DFT results

Formula, Space group, Case, Theory, Remark, Result
strontium tin chloride (Sr₂SnCl₈), #12, -, DFT-HSE06, -, computed smallest direct gap 3.404 eV; hole effective mass (harmonic mean over directions) 1.313 m0; 50th-percentile optical transition energy 10.25 eV
vanadium gallium boride (V₂GaB), #194, -, r2SCAN+SOC, -, density of states within about 0.2 eV of the Fermi energy 0.342 states/eV per atom
CaAuZn₃ intermetallic, #107, -, PET-OMat-S (machine-learned potential), -, volume 20.0 Å3/atom
lithium calcium ruthenium oxide (LiCa₂RuO₆), #87, -, DFT-HSE06, "doubtful: the cells may differ in a second way, such as a distortion that only some of them made, so their differences needn't come from the stated change", largest local magnetic moment (spin contribution) 0.662 μ_B
ordered Fe₃Ga₀.₅In₀.₅, #123, -, optB86b-vdW, -, computed VBM–CBM gap 0.00 eV
zinc indium tin oxide (ZnIn₂SnO₆), #146, -, MACE-MPA-0 (machine-learned potential), -, volume 12.5 Å3/atom
TiHfCN, P4/mmm, -, DFT-PBEsol, doubtful: two programs disagree under PBEsol; without LO-TO splitting, highest optical phonon frequency at Γ 649 cm-1
MnFeCo₃Ni₃ intermetallic, #66, +1% biaxial strain parallel to (001), DFT-HSE06, -, computed VBM–CBM gap 0.00 eV